{"compound": "C34H44", "space_group": "P-1, triclinic", "method": "r2SCAN+rVV10", "electron effective mass m* [m_0]": 6.40}
{"compound": "ordered YMg0.5Zn0.5", "space_group": "P4/mmm, tetragonal", "method": "r²SCAN", "unscreened intraband plasma energy [eV]": 3.08, "lowest of the three principal unscreened plasma energies [eV]": 2.82, "lowest-energy plasmon [eV]": 12.28, "plasmonic quality factor −ε_1/ε_2 at 633 nm": 0.09, "solar energy absorption of an opaque layer [%]": 43, "luminous transmittance of a 10 nm thick film [%]": 28}
{"compound": "CsBa2Ti2F11", "space_group": "I-4m2", "method": "r2SCAN+U shifted to the HSE06 gap", "index of refraction at 589 nm for light polarized perpendicular to the c-axis": 1.51, "n (E ∥ c, λ = 589 nm)": 1.55}
{"compound": "BaMnAl4", "space_group": "Pmma, orthorhombic", "method": "r²SCAN", "fractional change in magnetic moment per fractional change in volume": 0.82, "inverse volume compressibility [GPa]": 46.5}